GGA-PBEsol gives the Sc4RhAu2Ag(11-20) surface [R-3m, #166] (4.7 Å thick film) a surface energy of 1.24 J/m2.
SevenNet-0 (machine-learned potential) predicts that the K2MgH4(001) surface [I4/mmm, #139] (6.7 Å thick film) has a surface energy of 0.12 J/m2.
HSE predicts that the InGa3AlP5(010) surface [Cm, #8] (3.9 Å thick film) has a surface energy of 0.65 J/m2.
GGA-PBEsol predicts that the Ag2CuSbSe4(100) surface [I-42m, #121] (14.3 Å thick film) has a surface energy of 0.46 J/m2.
MACE-MPA-0 (machine-learned potential) predicts that the Au4Ag3Sn2(100) surface [C2/m, #12] (4.4 Å thick film) has a surface energy of 0.59 J/m2.
r²SCAN gives the LaCuZnGa2(100) surface [I-4m2, #119] (4.3 Å thick film) a surface energy of 1.31 J/m2.
r²SCAN+rVV10 predicts that the (100) surface of Bi2Se2Te [Immm] (10.6 Å film) has a surface energy of 0.55 J/m2.
r²SCAN+D3(BJ) predicts that the PdIn2(100) surface [I4/mcm, #140] (9.8 Å thick film) has a surface energy of 1.09 J/m2.
GGA-PBEsol predicts that the wolframite-type ScTaO4(110) surface (11.0 Å thick film) has a surface energy of 1.48 J/m2.
GGA-PBEsol gives the Ta3Nb8(001) surface [C2/m, #12] (18.6 Å thick film) a surface energy of 2.77 J/m2.
GGA-PBEsol predicts that the Ca3TaN3(001) surface [Cmcm, #63] (10.2 Å thick film) has a surface energy of 0.81 J/m2.
r²SCAN+SOC gives the Ag8Ga(110) surface [I4/mmm, #139] (12.1 Å thick film) (remark: doubtful: it includes the strain energy of another functional's geometry) a surface energy of 1.06 J/m2.
MS-PBEl predicts that the (110) surface of In6HgTe4 [P-1] (8.1 Å film) (remark: doubtful: it includes the strain energy of another functional's geometry) has a surface energy of 0.08 J/m2.
r²SCAN gives the Mg2PtAl(0001) surface [P63/mmc, #194] (12.9 Å thick film) a surface energy of 0.91 J/m2.
r²SCAN predicts that the FeNi2(101) surface [I41/amd, #141] (10.3 Å thick film) has a surface energy of 2.62 J/m2.
GGA-PBEsol predicts that the (100) surface of Zr6MoAg [C2/m] (9.3 Å film) has a surface energy of 1.69 J/m2.
r²SCAN predicts that the Pb3Sn2SSe4(100) surface [I4/mmm, #139] (6.4 Å thick film) has a surface energy of 0.52 J/m2.
r²SCAN gives the (11-20) surface of SrPbSe2 [R-3m] (8.7 Å film) a surface energy of 0.53 J/m2.
WC predicts that the SrLaAu3(001) surface [Cmcm, #63] (6.9 Å thick film) (remark: doubtful: it includes the strain energy of another functional's geometry) has a surface energy of 1.17 J/m2.
DFT-LDA gives the TiCoGe(10-10) surface [P63mc, #186] (3.4 Å thick film) (remark: doubtful: it includes the strain energy of another functional's geometry) a surface energy of 2.94 J/m2.
PBEsol+D3(BJ) predicts that the Cs4BeP2(11-20) surface [R-3m, #166] (14.9 Å thick film) (remark: doubtful: it includes the strain energy of another functional's geometry) has a surface energy of 0.39 J/m2.
GGA-PBEsol predicts that the NbPdSi(110) surface [Pnma, #62] (8.1 Å thick film) has a surface energy of 2.52 J/m2.
r²SCAN+SOC predicts that the VRh2Pt(100) surface [Ama2, #40] (4.3 Å thick film) (remark: doubtful: it includes the strain energy of another functional's geometry) has a surface energy of 2.20 J/m2.
PET-MAD-S 1.6 (machine-learned potential) predicts that the Ti4Nb4Rh(110) surface [I4/mmm, #139] (13.6 Å thick film) has a surface energy of 2.25 J/m2.